Computed values

copper germanium selenide (Cc)
functional: r²SCAN+SOC
remark: The undoped crystal's own electrons and holes change the coefficient by 10 μV/K or more up to 10¹⁹ per cm³ at 300 K, up to 10²⁰ at 600 K and up to 10²⁰ at 900 K, and the second set's often at heavier doping and lower temperature too. Those values, of which some even have their sign reversed, hang on the gap, and on giving electrons and holes the same relaxation time. r2SCAN usually makes a gap too narrow. HSE06 gives these bands a gap of 0.42 eV
undoped Seebeck coefficient (third, 300 K): -105 μV/K
undoped Seebeck coefficient (third, 600 K): -84 μV/K
undoped Seebeck coefficient (third, 900 K): -47 μV/K

ordered Ge₀.₂₅Si₀.₇₅ (P4̄m2)
functional: HSE06+SOC
undoped Seebeck coefficient (a, 600 K): 246 μV/K
undoped Seebeck coefficient (a, 900 K): 144 μV/K
undoped Seebeck coefficient (c, 600 K): -111 μV/K
undoped Seebeck coefficient (c, 900 K): -27 μV/K